DFT results

amorphous HfO2 with 6.7 OH per nm², Hf atom (bonded to 4 Br, and to 2 O of the surface) of intact adsorbed HfBr4, coverage 0.84 per nm²
functional: HSE06 ΔSCF on r²SCAN+rVV10 geometries
remark: its lab check passed, but had no case like this; one small patch, and a learned potential made the glass; its calibration, in a metal, may not carry over; less sure for a transition metal in a compound
Hf 4f7/2 core-electron binding energy (CEBE) from the adsorbate-free substrate's vacuum level on a scale anchored to one measured line: 21.66 eV